Within DFT (PBEsol), ordered Hf<sub>0.5</sub>Ti<sub>0.5</sub>F<sub>3</sub> (space group Fm-3m) is found to have a volume of 16.9 Å³/atom.
Zr<sub>2</sub>OsSi<sub>2</sub> (space group C2/m) (on the lattice of Zr2FeSi2) was studied in HSE03, where its calculated band gap equals 0.00 eV.
Within HSE06+D3, Sb2O3 (space group C2/m) is found to have a median energy of the optical transitions of 6.472 eV.
Within mBEEF, Pb2CoSbO6 (space group Fm-3m) (remark: doubtful: the cells may be in different spin or electronic states, so their differences needn't come from the stated change) is found to have a volume of 12.7 Å³/atom.